Computed values

- T′-Ni₃La₄O₈, (100) in-plane biaxial strain of +1%: DFT-PBE (remark: doubtful) density of states within about 0.4 eV of the Fermi level 0.241 states/eV per atom, spin polarisation near the Fermi level -36.88 %, largest spin moment on one atom 0.618 μB
- Mo₂Ti₂ZrHfN₆ (#6), biaxially strained by +2% in the (001) plane, cell otherwise fixed: DFT-PBE density of states within about 0.4 eV of the Fermi level 0.370 states/eV per atom, energy relative to the unstrained cell 14.67 meV/atom, mean in-plane stress, positive in tension 10.77 GPa
- Al₄B₂N₃Sb₃ (#156), constrained to the Al₄B₂N₃As₃ lattice: rev-vdW-DF2 density of states within about 0.4 eV of the Fermi level 0.263 states/eV per atom
- WTa₂HfC₄ (#160): LAK density of states within about 0.4 eV of the Fermi level 0.279 states/eV per atom
- TiPtSi2 (Pm), +2% uniaxial strain along [100]: DFT-PBEsol density of states within about 0.4 eV of the Fermi level 0.619 states/eV per atom, energy relative to the unstrained cell 2.575 meV/atom, uniaxial stress, positive in tension 2.527 GPa
- Mo₂WNbS₈ (#8), +2.4% uniaxial deformation along [010], cell otherwise fixed: PBE+D3(BJ) (remark: doubtful: the average over energy may be far from the value at the Fermi level itself, and can even change the other way) density of states within about 0.4 eV of the Fermi level 0.233 states/eV per atom
- InBP2 (R3): r²SCAN+D3(BJ) density of states within about 0.4 eV of the Fermi level 0.139 states/eV per atom
- Ni₄CoSi₁₀ (#166), -0.75% uniaxial strain parallel to [0001]: DFT (LDA) density of states within about 0.4 eV of the Fermi level 0.219 states/eV per atom, energy relative to the unstrained cell 0.537 meV/atom, uniaxial stress, positive in tension -1.976 GPa
- Ni₂CrB₃ (#38): SCAN density of states within about 0.4 eV of the Fermi level 0.470 states/eV per atom
- Ta2CrC2 (R-3m), spins alternating (11-20) planes: DFT (LDA) density of states within about 0.4 eV of the Fermi level 0.670 states/eV per atom, largest spin moment on one atom 1.166 μB
- Ba2FeNbO6 (P4/mmm), spins ferromagnetic: DFT-r2SCAN density of states within about 0.4 eV of the Fermi level 0.108 states/eV per atom, spin polarisation near the Fermi level -43.57 %, largest spin moment on one atom 4.025 μB
- Ge3Si3C (Cm), -1% uniaxial strain along [001]: GFN1-xTB (tight binding) density of states within about 0.4 eV of the Fermi level 0.092 states/eV per atom
- HfZr2TiSi8 (Amm2): DFT-r2SCAN density of states within about 0.4 eV of the Fermi level 0.253 states/eV per atom
- Nb₂VScO₈ (#21), constrained to the ScAlNb₂O₈ lattice: DFT-PBEsol density of states within about 0.4 eV of the Fermi level 0.372 states/eV per atom, spin polarisation near the Fermi level 84.24 %, largest spin moment on one atom 1.424 μB
- L12 Pt₃Ni (#221), (110) in-plane biaxial strain of -3.6%: SCAN density of states within about 0.4 eV of the Fermi level 0.791 states/eV per atom, largest spin moment on one atom 1.189 μB, mean in-plane stress, positive in tension -11.34 GPa
- Pb₂Li₇ (#65), -0.75% uniaxial strain parallel to [100]: DFT-r2SCAN density of states within about 0.4 eV of the Fermi level 0.163 states/eV per atom